DFT results

[r2SCAN] CuIr3Ti4 (Fmmm): optical absorption per unit volume of a small spherical particle in water between 400 and 700 nm = 12 μm²/μm³, optical absorption per unit volume of a small spherical particle in water between 700 and 1350 nm = 4.5 μm²/μm³
[r2SCAN] Y3GeS2 (Immm): optical absorption per unit volume of a small spherical particle in water between 400 and 700 nm = 15 μm²/μm³, optical absorption per unit volume of a small spherical particle in water between 700 and 1350 nm = 15 μm²/μm³
[r2SCAN] ScGe2 (Cmcm): optical absorption per unit volume of a small spherical particle in water between 400 and 700 nm = 15 μm²/μm³, optical absorption per unit volume of a small spherical particle in water between 700 and 1350 nm = 4.7 μm²/μm³
[r2SCAN] Ir3MgB (R-3m): optical absorption per unit volume of a small spherical particle in water between 400 and 700 nm = 14 μm²/μm³, optical absorption per unit volume of a small spherical particle in water between 700 and 1350 nm = 3.8 μm²/μm³
[r2SCAN+rVV10] NiCa2Sr (Cmcm): optical absorption per unit volume of a small spherical particle in water between 400 and 700 nm = 37 μm²/μm³, optical absorption per unit volume of a small spherical particle in water between 700 and 1350 nm = 7.0 μm²/μm³
[r2SCAN] Au3Cs2H6 (C2/m): optical absorption per unit volume of a small spherical particle in water between 400 and 700 nm = 7.0 μm²/μm³, optical absorption per unit volume of a small spherical particle in water between 700 and 1350 nm = 9.9 μm²/μm³
[r2SCAN] NbPd4Au (C2/m): optical absorption per unit volume of a small spherical particle in water between 400 and 700 nm = 9.9 μm²/μm³, optical absorption per unit volume of a small spherical particle in water between 700 and 1350 nm = 3.6 μm²/μm³
[r2SCAN] CuSrBaGe2Si (Fmmm): optical absorption per unit volume of a small spherical particle in water between 400 and 700 nm = 12 μm²/μm³, optical absorption per unit volume of a small spherical particle in water between 700 and 1350 nm = 4.9 μm²/μm³
[r2SCAN] NiCuSb4 (P21/c): optical absorption per unit volume of a small spherical particle in water between 400 and 700 nm = 9.3 μm²/μm³, optical absorption per unit volume of a small spherical particle in water between 700 and 1350 nm = 2.8 μm²/μm³
[r2SCAN] AlGa3Y3Ge2 (P-62m): optical absorption per unit volume of a small spherical particle in water between 400 and 700 nm = 11 μm²/μm³, optical absorption per unit volume of a small spherical particle in water between 700 and 1350 nm = 3.5 μm²/μm³
[r2SCAN] Ga4PtNi3 (R3): optical absorption per unit volume of a small spherical particle in water between 400 and 700 nm = 13 μm²/μm³, optical absorption per unit volume of a small spherical particle in water between 700 and 1350 nm = 4.7 μm²/μm³
[r2SCAN] Ni6Sc2B (R-3m): optical absorption per unit volume of a small spherical particle in water between 400 and 700 nm = 14 μm²/μm³, optical absorption per unit volume of a small spherical particle in water between 700 and 1350 nm = 3.7 μm²/μm³
[r2SCAN] TiCrB4 (P6/mmm): optical absorption per unit volume of a small spherical particle in water between 400 and 700 nm = 14 μm²/μm³, optical absorption per unit volume of a small spherical particle in water between 700 and 1350 nm = 5.3 μm²/μm³
[r2SCAN] Al8Ni6Mg (R-3): optical absorption per unit volume of a small spherical particle in water between 400 and 700 nm = 18 μm²/μm³, optical absorption per unit volume of a small spherical particle in water between 700 and 1350 nm = 8.4 μm²/μm³
[r2SCAN] Sn3NiY2 (Cm): optical absorption per unit volume of a small spherical particle in water between 400 and 700 nm = 14 μm²/μm³, optical absorption per unit volume of a small spherical particle in water between 700 and 1350 nm = 5.1 μm²/μm³
[r2SCAN] NiCu2Ge (I4/mmm): optical absorption per unit volume of a small spherical particle in water between 400 and 700 nm = 22 μm²/μm³, optical absorption per unit volume of a small spherical particle in water between 700 and 1350 nm = 3.9 μm²/μm³
[r2SCAN] Sn7NiY3 (Amm2): optical absorption per unit volume of a small spherical particle in water between 400 and 700 nm = 13 μm²/μm³, optical absorption per unit volume of a small spherical particle in water between 700 and 1350 nm = 3.9 μm²/μm³
[r2SCAN] Sn3NiCa2 (Cm): optical absorption per unit volume of a small spherical particle in water between 400 and 700 nm = 15 μm²/μm³, optical absorption per unit volume of a small spherical particle in water between 700 and 1350 nm = 5.4 μm²/μm³
[r2SCAN+rVV10] RhGeSe4 (C2/m): optical absorption per unit volume of a small spherical particle in water between 400 and 700 nm = 12 μm²/μm³, optical absorption per unit volume of a small spherical particle in water between 700 and 1350 nm = 5.0 μm²/μm³
[r2SCAN] IrVB3 (Cmcm): optical absorption per unit volume of a small spherical particle in water between 400 and 700 nm = 11 μm²/μm³, optical absorption per unit volume of a small spherical particle in water between 700 and 1350 nm = 4.3 μm²/μm³
[r2SCAN] ScZnSi (P63/mmc): optical absorption per unit volume of a small spherical particle in water between 400 and 700 nm = 14 μm²/μm³, optical absorption per unit volume of a small spherical particle in water between 700 and 1350 nm = 4.4 μm²/μm³
[r2SCAN] Pd9ScLa2 (P4/mmm): optical absorption per unit volume of a small spherical particle in water between 400 and 700 nm = 9.2 μm²/μm³, optical absorption per unit volume of a small spherical particle in water between 700 and 1350 nm = 4.8 μm²/μm³
[r2SCAN] BaPt2GeBi (P2_1/m): optical absorption per unit volume of a small spherical particle in water between 400 and 700 nm = 20 μm²/μm³, optical absorption per unit volume of a small spherical particle in water between 700 and 1350 nm = 6.2 μm²/μm³
[r2SCAN] Pt5InSn (P4/mmm): optical absorption per unit volume of a small spherical particle in water between 400 and 700 nm = 13 μm²/μm³, optical absorption per unit volume of a small spherical particle in water between 700 and 1350 nm = 3.5 μm²/μm³